DFT-r2SCAN run on Ba3Zn4In2 (C2/m) finished: volume-specific absorption cross-section σ_abs/V of a small sphere in H₂O (400–700 nm) = 24 μm²/μm³, volume-specific absorption cross-section σ_abs/V of a small sphere in H₂O (700–1350 nm) = 5.6 μm²/μm³
DFT-r2SCAN run on GdIrGe (Pnma) finished: atomic volume = 19 Å³/atom
DFT-r2SCAN run on NdNi2P2 (I4/mmm) finished: incompressibility = 139 GPa
r2SCAN shifted to the HSE06 gap run on Na2AlRh2O6 (C2/m) finished: refractive index (589 nm, nearly ⊥ bc plane) = 1.78, refractive index at 589 nm at 9° to the c axis = 1.86, refractive index along the b axis at 589 nm = 3.01
r2SCAN+rVV10 run on NaPb2ScCl8 (P2/m) finished: Pb 6s orbital occupancy per atom = 2.0, occupied Pb 6s band center relative to the valence band maximum = -5.91 eV, Pb 6p orbital occupancy per atom = 1.2, Sc 3d orbital occupancy per atom = 1.5, Cl 3p orbital occupancy per atom = 5.5, occupied Cl 3p band center relative to the valence band maximum = -1.92 eV
DFT-r2SCAN run on Ca3Hf3MoN8 (R-3m) finished: mean net atomic charge of Ca from Bader analysis = 1.46 e, mean net atomic charge of Hf from Bader analysis = 2.39 e, mean net atomic charge of Mo from Bader analysis = 2.32 e, mean net atomic charge of N from Bader analysis = -1.73 e
DFT-r2SCAN run on Zr8Sn2Sb (C2/m) finished: Im ε_inter at ħω = 0.5 eV = 75, Im ε_inter at ħω = 0.75 eV = 46, Im ε_inter at ħω = 1 eV = 33, Im ε_inter at ħω = 1.25 eV = 31, Im ε_inter at ħω = 1.5 eV = 30, Im ε_inter at ħω = 2 eV = 22
r2SCAN+rVV10 run on Sr2ScAlSe5 (Cmc21) finished: shear modulus = 26.8 GPa, elastic modulus (E) = 67.6 GPa, Poisson ratio (ν) = 0.26, ρ_calc = 4.63 g/cc, modulus of hydrostatic compression = 46.5 GPa, universal anisotropic index = 0.64